According to B2GP-PLYP-D3(BJ)//ωB97X-D3(BJ), I⁺ fragment ion production via e⁻ + GeBr₂I₂ → GeBr₂I + I⁺ + 2e⁻ in the gas phase (remark: not checked against measurements) has a thermochemical threshold energy at 0 K of 12.67 eV.
According to CCSD(T)//ωB97X-D3(BJ), fragmentation of a free TaO molecule into atomic tantalum and the O⁻ anion upon electron capture (remark: not checked against measurements; some of this molecule's thresholds have a large triples correction; includes a large, rough spin-orbit shift; an atom's spin-orbit lowering may be too small) has a thermochemical threshold energy at 0 K of 6.59 eV.
According to CCSD(T)//ωB97X-D3(BJ), the gas-phase dissociative electron attachment e⁻ + InMe(O2CH) → In(O2CH) + CH3⁻ (remark: not checked against measurements) has a thermochemical threshold energy at 0 K of 0.62 eV.
According to CCSD(T)//ωB97X-D3(BJ), F⁺ fragment ion production via e⁻ + TaF₂Cl₃ → TaFCl₃ + F⁺ + 2e⁻ in the gas phase (remark: not checked against measurements) has a thermochemical threshold energy at 0 K of 22.92 eV.